Calculated properties

[LDA] MgY2Zn4 [C2/m]: electronic DOS in a window of about ±0.4 eV centered on the Fermi energy = 0.601 states/eV per atom
[optPBE-vdW] Hf2ZrNbN4 [P4/mmm], Nb_{Hf}^× center, 32-atom cell: electronic DOS in a window of about ±0.4 eV centered on the Fermi energy = 0.383 states/eV per atom
[r2SCAN] Ca4CuGa [I422]: electronic DOS in a window of about ±0.4 eV centered on the Fermi energy = 0.821 states/eV per atom
[PBEsol] BaSrZnAl [R3m]: electronic DOS in a window of about ±0.4 eV centered on the Fermi energy = 0.996 states/eV per atom
[HSE12s] Y2CuSe [R-3m], neutral Cu vacancy, 28-atom cell: electronic DOS in a window of about ±0.4 eV centered on the Fermi energy = 0.643 states/eV per atom
[HSE06] InCuGa2O4 [C2/m], V_{Cu}^× center, 32-atom cell: electronic DOS in a window of about ±0.4 eV centered on the Fermi energy = 0.092 states/eV per atom
[HSE06] VIr3 [Pm-3m], Cu substituting for V, 1 in 8: electronic DOS in a window of about ±0.4 eV centered on the Fermi energy = 0.437 states/eV per atom
[PBEsol] Sc2Zr2Ag [I4/mmm], neutral Sc-on-Zr antisite, 25-atom cell: electronic DOS in a window of about ±0.4 eV centered on the Fermi energy = 1.198 states/eV per atom
[HISS] TaMoCo5Al [Amm2] (remark: doubtful: the cell may not be fully relaxed): electronic DOS in a window of about ±0.4 eV centered on the Fermi energy = 0.434 states/eV per atom
[HISS] Sc3Bi2Se [C2/m], neutral Bi vacancy (site 2 of 3), 36-atom cell: electronic DOS in a window of about ±0.4 eV centered on the Fermi energy = 0.360 states/eV per atom
[HSE06] CaZrMn4Si4 [P4/mmm], Al substituting for Si (site 2 of 2), 1 in 16: electronic DOS in a window of about ±0.4 eV centered on the Fermi energy = 0.281 states/eV per atom, total magnetization of the cell = 61.56 μ_B, largest atomic spin magnetic moment = 4.063 μ_B
[HSE12s] Sc3Fe4Ge2Si2 [Immm], Sc_{Ge}^× center, 33-atom cell (remark: not the ground state): electronic DOS in a window of about ±0.4 eV centered on the Fermi energy = 0.373 states/eV per atom, DOS spin polarization near EF = -15.16 %, total magnetization of the cell = 31.17 μ_B, largest atomic spin magnetic moment = 3.132 μ_B
[r2SCAN+rVV10] Ca4Pd2N [I4/mmm], P_{N} center, 1 in 5: electronic DOS in a window of about ±0.4 eV centered on the Fermi energy = 0.428 states/eV per atom
[MS-PBEl] Ca2HfZrSb4 [P2/m], Hf_{Ca}^× center (site 1 of 2), 32-atom cell: electronic DOS in a window of about ±0.4 eV centered on the Fermi energy = 0.320 states/eV per atom
[HSE06] Hf2SiAsTe2, V_{Si}^× center in a sheet, 54-atom cell (remark: doubtful): electronic DOS in a window of about ±0.4 eV centered on the Fermi energy = 0.188 states/eV per atom
[r2SCAN] Ti5In3 [P63/mcm]: electronic DOS in a window of about ±0.4 eV centered on the Fermi energy = 1.077 states/eV per atom
[HSE06] BaSrPtGe [R3m], Al substituting for Ge, 1 in 7: electronic DOS in a window of about ±0.4 eV centered on the Fermi energy = 0.588 states/eV per atom
[LDA+SOC] D022 VPd3 [I4/mmm], Mo_{V} center, 20% Mo: electronic DOS in a window of about ±0.4 eV centered on the Fermi energy = 0.944 states/eV per atom, total magnetization of the cell = 1.522 μ_B, largest atomic spin magnetic moment = 0.367 μ_B, largest magnitude of the atomic orbital moment μL = 0.007 μ_B
[HSE12s] Ti7VC4 [R3m], Zr_{Ti} center (site 2 of 3), 14.3% Zr: electronic DOS in a window of about ±0.4 eV centered on the Fermi energy = 0.425 states/eV per atom
[HSE06] β-Nb2C, As_{Nb} center, 1 in 18: electronic DOS in a window of about ±0.4 eV centered on the Fermi energy = 0.334 states/eV per atom
[HSE06] RuCo2CuAl4 [C2/m], Ir substituting for Co, 1 in 8: electronic DOS in a window of about ±0.4 eV centered on the Fermi energy = 0.193 states/eV per atom
[r2SCAN+D3(BJ)] Sb8Te3 [C2/m], S_{Te} center (6-fold site), 1 in 9 (remark: doubtful): electronic DOS in a window of about ±0.4 eV centered on the Fermi energy = 0.154 states/eV per atom
[r2SCAN] RuZn3 [I4/mmm]: electronic DOS in a window of about ±0.4 eV centered on the Fermi energy = 0.419 states/eV per atom
[r2SCAN+SOC] SrRuIrSi2 [I-4m2], Mo_{Ru} center, 1 in 5: electronic DOS in a window of about ±0.4 eV centered on the Fermi energy = 0.415 states/eV per atom
[PBEsol] ZrSi2-type HfSi2: electronic DOS in a window of about ±0.4 eV centered on the Fermi energy = 0.261 states/eV per atom
[PBEsol] Fe2RhPd9 [P4/mmm], V_{Pd}^× center (site 1 of 4), 48-atom cell: electronic DOS in a window of about ±0.4 eV centered on the Fermi energy = 1.223 states/eV per atom, DOS spin polarization near EF = -20.09 %, total magnetization of the cell = 34.4 μ_B, largest atomic spin magnetic moment = 3.333 μ_B
[HSE06] α-Ta2C, Na_{Ta} center, 1 in 18: electronic DOS in a window of about ±0.4 eV centered on the Fermi energy = 0.239 states/eV per atom
[r2SCAN] Rh3PtTe8 [C2/m]: electronic DOS in a window of about ±0.4 eV centered on the Fermi energy = 0.428 states/eV per atom
[r2SCAN+D3(BJ)] Sn4S3Se2Te3 [P3m1], neutral Se vacancy (site 2 of 2), 36-atom cell: electronic DOS in a window of about ±0.4 eV centered on the Fermi energy = 0.227 states/eV per atom
[rVV10] Bi2Te3-type In2Te3 [R-3m], Cd substituting for In, 1 in 14: electronic DOS in a window of about ±0.4 eV centered on the Fermi energy = 0.438 states/eV per atom
[r2SCAN] Hf2SnSb3 [P-4m2], neutral C interstitial, 24-atom cell: electronic DOS in a window of about ±0.4 eV centered on the Fermi energy = 0.290 states/eV per atom
[r2SCAN] Hf2VS4Te2, 2D sheet: electronic DOS in a window of about ±0.4 eV centered on the Fermi energy = 0.284 states/eV per atom, DOS spin polarization near EF = 65.97 %, largest atomic spin magnetic moment = 1.603 μ_B